{"formula": "monoclinic Sb2S3 (diantimony trisulfide)", "sg": "P21/m", "xc": "GGA-PBEsol", "E_form [eV per atom]": -0.3, "experimental value": "Sb2S3 (orthorhombic, Pnma): formation enthalpy -158 kJ/mol, or -0.328 eV/atom"}
{"formula": "BaSrSc2S6", "sg": "Cm", "xc": "optB88-vdW", "E_form [eV per atom]": -2.0}
{"formula": "rhombohedral BiLi2RbCl6", "sg": "R-3", "xc": "SCAN+rVV10", "E_form [eV per atom]": -1.8}
{"formula": "orthorhombic AlIn4P4Sb", "sg": "Imm2", "xc": "PET-OMAD-S (machine-learned potential)", "E_form [eV per atom]": -0.2}
{"formula": "tetragonal Pb2BeMgP4", "sg": "I-4", "xc": "PET-OMAD-S (machine-learned potential)", "E_form [eV per atom]": 0.0}
{"formula": "tetragonal Cd4S3Se", "sg": "I4/mmm", "xc": "HSE06 hybrid DFT", "E_form [eV per atom]": -0.6}
{"formula": "trigonal Ga2ZnPt2", "sg": "P-3m1", "xc": "MACE-MPA-0 (machine-learned potential)", "E_form [eV per atom]": -0.6}
{"formula": "tetragonal PdHf4", "sg": "I4/mmm", "xc": "GGA-PBEsol", "E_form [eV per atom]": -0.3}
{"formula": "orthorhombic Pt2B", "sg": "Pnnm", "xc": "RPA@r2SCAN", "remark": "doubtful: it includes the strain energy of another functional's geometry", "E_form [eV per atom]": -0.2}
{"formula": "In4Te2SeS", "sg": "R3m", "xc": "PET-MAD-S 1.6+D3(BJ) (machine-learned potential)", "E_form [eV per atom]": -0.6}
{"formula": "tetragonal CdRu3SiGe", "sg": "I4/mmm", "xc": "DFT-LDA", "remark": "doubtful: it includes the strain energy of another functional's geometry", "E_form [eV per atom]": -0.2}
{"formula": "Mg3Hf3Ir3InGa2", "sg": "Imm2", "xc": "HSE06 hybrid DFT", "E_form [eV per atom]": -0.6}
{"formula": "orthorhombic ZnAg2GeS2Se2", "sg": "Fmm2", "xc": "PET-OMat-S (machine-learned potential)", "E_form [eV per atom]": -0.3}
{"formula": "hexagonal Zn2Sc", "sg": "P6/mmm", "xc": "RPA@r2SCAN", "remark": "doubtful: it includes the strain energy of another functional's geometry", "E_form [eV per atom]": -0.4}
{"formula": "cubic W2PbBaO6", "sg": "Fm-3m", "xc": "MS0", "E_form [eV per atom]": -1.9}
{"formula": "tetragonal AlKS2", "sg": "I-4m2", "xc": "rSCAN", "remark": "doubtful: it includes the strain energy of another functional's geometry", "E_form [eV per atom]": -1.5}
{"formula": "hexagonal AlMgCu6", "sg": "P-6m2", "xc": "GGA-PBEsol", "E_form [eV per atom]": -0.1}
{"formula": "tetragonal Pt2RhRu", "sg": "P4/mmm", "xc": "DFT-LDA", "E_form [eV per atom]": 0.0}
{"formula": "TaWV2C4", "sg": "P3m1", "xc": "PET-OMat-S (machine-learned potential)", "E_form [eV per atom]": -0.2}
{"formula": "orthorhombic Pt2TiSc", "sg": "Pmma", "xc": "SevenNet-l3i5 (machine-learned potential)", "E_form [eV per atom]": -1.1}
{"formula": "SrCaPt2Ga2", "sg": "P-3m1", "xc": "AM05", "E_form [eV per atom]": -0.8}
{"formula": "orthorhombic GaTi2Hf", "sg": "Pmmm", "xc": "r2SCAN meta-GGA", "E_form [eV per atom]": -0.2}
{"formula": "triclinic AlGaZnSO3", "sg": "P1", "xc": "GGA-PBEsol", "E_form [eV per atom]": -1.8}
{"formula": "triclinic SnHgCuNaSSe3", "sg": "P1", "xc": "HSE06 hybrid DFT", "E_form [eV per atom]": -0.5}
{"formula": "tetragonal Al2AgLiSe4", "sg": "I-42m", "xc": "PET-OMat-S (machine-learned potential)", "E_form [eV per atom]": -0.8}
{"formula": "hexagonal La2TeSeH2", "sg": "P-6m2", "xc": "GGA-PBEsol", "E_form [eV per atom]": -1.4}
{"formula": "triclinic AlZnCl4", "sg": "P-1", "xc": "SevenNet-l3i5+D3(BJ) (machine-learned potential)", "E_form [eV per atom]": -1.4}
{"formula": "trigonal Al2Ga3BP6", "sg": "P3m1", "xc": "PET-OMat-S (machine-learned potential)", "E_form [eV per atom]": -0.4}
{"formula": "cubic AlCuAgIr", "sg": "F-43m", "xc": "r2SCAN meta-GGA", "E_form [eV per atom]": -0.2}
{"formula": "trigonal RuMo2TiN4", "sg": "P-3m1", "xc": "GGA-PBEsol", "E_form [eV per atom]": -0.6}
{"formula": "tetragonal Al3AgCo2", "sg": "P4/mmm", "xc": "r2SCAN+rVV10", "E_form [eV per atom]": -0.4}
{"formula": "tetragonal Na4Fr4Te3Se", "sg": "I4mm", "xc": "r2SCAN meta-GGA", "E_form [eV per atom]": -1.2}